Calculated properties

* the reaction Ta(CH3O)4* → Ta(CH3O)3* + CH3O* on Al-terminated Al3Ta(110): r2SCAN+rVV10//rev-vdW-DF2 (remark: this method puts whole depositions too far uphill) reaction energy (each species adsorbed separately) 0.45 eV
* Cl on O's site in amorphous Ga-Zn oxide (Ga:Zn = 1:5), at an O site originally bonded to Ga at 1.84 Å, Zn at 1.96 Å, Zn at 2.06 Å, Zn at 2.15 Å, Fermi level at the conduction band minimum, against ½Cl2 and ½O2: r2SCAN (remark: a learned potential made the glass; not checked against measurements; one site in one model; the ion has left its site, so it's more like an interstitial near a neutral vacancy) formation energy (charge -1) 1.99 eV
* underdense amorphous InGaZnO4 of density 4.75 g/cm³, O atom (bonded to 1 In, 1 Ga and 1 Zn; 2.91 Å from the defect) at interstitial H (charge -1; as a hydroxyl; nearest metals Zn at 2.4 Å, In at 2.5 Å, Zn at 2.5 Å, Zn at 2.9 Å and Ga at 3.1 Å): LAK on r2SCAN geometries (remark: such values missed their lab check; a learned potential made the glass; metals trap two of the electrons, and in HSE06 such forms are almost never as stable as charge +1) quadrupole coupling C_Q of ¹⁷O -4.16 MHz
* isolated system of one neutral hydrogen atom and one neutral neon atom, lowest electronic state found, relative to the separate atoms: scalar-relativistic MP2 (remark: not checked against measurements) interaction energy (1.2 Å apart) 2.088 eV, interaction energy (1.3 Å apart) 1.561 eV, interaction energy (1.4 Å apart) 1.159 eV, interaction energy (1.5 Å apart) 0.854 eV, interaction energy (1.6 Å apart) 0.625 eV, interaction energy (1.8 Å apart) 0.329 eV
* WC [P-6m2], randomly distributed substitutional Si on W sites, 11.8 per 100 lattice sites, or 24% of the W sites: PBEsol (remark: some light atoms bonded to each other) shortest distance from Si to the nearest Si 2.44 Å, shortest distance from Si to the nearest W 2.54 Å, shortest distance from Si to the nearest C 1.82 Å, shortest distance from W to the nearest W 2.71 Å, shortest distance from W to the nearest C 2.04 Å, shortest distance from C to the nearest C 1.44 Å
* cubic BN, C replacing B, charge -1, atom: C with 3 N at 1.48 to 1.49 Å and 1 B at 1.61 Å, part of the defect: r2SCAN ΔSCF (remark: such values missed their lab check) core-level C 1s binding-energy shift (relative to C on N's site at charge -1) 5.37 eV, initial-state part of the C 1s shift (relative to C on N's site at charge -1) 5.75 eV, final-state (screening) part of the C 1s shift (relative to C on N's site at charge -1) -0.38 eV
* fcc Rh(111) / Al-terminated θ-CuAl2(110) junction, listed from the bottom up, matched at 3:1 surface cells, strained by up to 2.6%, close-packed rows parallel: PBEsol + Landauer transport (remark: the same calculation in r2SCAN missed its lab check on sharp joins of pure metals; an idealized interface; its magnetic state is unsure) specific resistance 1.59 fΩ m², mean electron reflection probability (incident from the lower Rh) 80.3 %, mean electron reflection probability (incident from the upper CuAl2) 53.9 %, Landauer conductance per area 0.4216 ×10¹⁵ S/m²
* clean monoclinic HfO2(-111) surface, O atom (in ClMoO2; bonded to Mo, and to Hf of the surface; O-Mo 1.76 Å, O-surface Hf 2.29 Å) of the adsorbed product of the step MoO2Cl2 → MoO2Cl* + Cl*, coverage 0.76 per nm²: r2SCAN on r2SCAN+rVV10 geometries (remark: the product may have lower forms) Bader charge of O (ground state) -0.98 e, Bader charge of O (with the core hole, counting its charge) -0.65 e, adsorbate's gain of Bader electrons with the core hole (which overstates the charge transfer) 0.38
* (Ta, N) co-substituted perovskite SrTiO3 (1 Ta on Ti sites and 1 N on O sites per 4 formula units), lowest arrangement found, stress-free, space group P4, pseudocubic axes a ≤ b ≤ c: PBEsol on r2SCAN+rVV10 geometries (remark: not checked against measurements) mean Born effective charge of Ta along a 7.66 e, mean Born effective charge of Ta along b 7.66 e, mean Born effective charge of Ta along c 9.32 e, mean Born effective charge of O along a -3.31 e, mean Born effective charge of O along b -3.31 e, mean Born effective charge of O along c -2.97 e
* Ru(0001) slab with an adatom, reaction Ru(hfac)2* + Hhfac(g) → Ru(hfac)3* + 0.5 H2(g) at the added Ru atom (originally bonded to 3 Ru), 1.57 nm² cell: rev-vdW-DF2//r2SCAN+rVV10 (remark: not checked against measurements; crowded by its periodic images; its electronic state is in doubt) reaction energy of the ligand's uptake -1.03 eV
* gaseous Sr(C5Me5)2, name: bis(pentamethylcyclopentadienyl)strontium: binary-encounter-Bethe (BEB) theory on Hartree-Fock orbitals with an ωB97M-V threshold (remark: not checked against measurements) electron-impact ionization rate coefficient (Maxwellian electrons, kT = 2 eV) 3.5e-15 m³/s, electron-impact ionization rate coefficient (Maxwellian electrons, kT = 3 eV) 1.8e-14 m³/s, electron-impact ionization rate coefficient (Maxwellian electrons, kT = 5 eV) 8.7e-14 m³/s, electron-impact ionization rate coefficient (Maxwellian electrons, kT = 10 eV) 3.9e-13 m³/s
* AlN(10-10) surface with each top-layer Al capped by one NH2 and each top-layer N by one H, band of the antisymmetric C-H stretch of CH3 bonded to N (the lower in wavenumber of 2 such; one mode per cell) at the reacting site after the step N-H* + Hf(NEtMe)4 → N-Hf(NEtMe)3* + HNEtMe, 0.9 nm² cell: PBEsol (remark: the product may have lower forms) harmonic wavenumber 2876 cm-1
* cubic Sc2O3 [Ia-3], Al on Sc's site, in its lowest form at each charge: r2SCAN (remark: the supercell may bias an open shell's anisotropy; not checked against measurements) slope of the formation energy with tensile biaxial strain in the (001) plane (charge -1, Fermi level at the valence band top, minimum over orientations) 66 meV/%, slope of the formation energy with tensile biaxial strain in the (001) plane (charge -1, Fermi level at the valence band top, maximum over orientations) 70 meV/%, slope of the formation energy with tensile strain under uniaxial stress along [110] (charge -1, Fermi level at the valence band top, minimum over orientations) 11 meV/%, slope of the formation energy with tensile strain under uniaxial stress along [110] (charge -1, Fermi level at the valence band top, maximum over orientations) 41 meV/%
* amorphous SiO2 with 4.1 OH per nm², Hf atom (in C6H16HfN2; bonded to 2 N, and to 2 O of the surface) of the adsorbed product of the step O-H* + O-Hf(NEtMe)3* → (O)2Hf(NEtMe)2* + HNEtMe (earlier: Hf(NEtMe)4 binds at O-H and loses NEtMe as HNEtMe), coverage 0.69 per nm²: PBEsol ΔSCF on r2SCAN+rVV10 geometries (remark: not checked against measurements; one small patch, and a learned potential made the glass; the surface is metastable, as it has a lower form; the product may have lower forms; less sure for a transition metal in a compound) core-level Hf 4f7/2 binding-energy shift (relative to Hf bonded to 4 N in gaseous Hf(NEtMe)4) 1.35 eV
* reconstruction of the F-bearing fluorinated (-111) facet of m-ZrO2, with 3.0 O removed per nm² and 2 F put in place of each, removal of one surface atom as ZrF4(g), 1.33 nm² cell: RPBE//r2SCAN+rVV10 (remark: not checked against measurements; a rebuilt layer, which a real surface needn't reach; an upper bound) removal energy (at the easiest site found, with any ligands taken from the surface) 0.13 eV
* tetragonal BaTiO3, P interstitial: r2SCAN with HSE06 band edges (remark: the perfect host is probably unstable at 0 K; a lower state may be missing) zero phonon line (electron capture at charge +4) 1.98 eV, relaxation energy (electron capture at charge +4) 2.03 eV